First-principles data

Crystal & Space group & Functional & Bulk modulus [GPa] \\
\hline
HfTiPdCu & P4mm & r2SCAN & 148 \\
La4CNF2 & P2/m & r2SCAN & 85 \\
SrMnNiAs2 & I-4m2 & r2SCAN & 60 \\
Pt2PdSn & P4/mmm & r2SCAN & 204 \\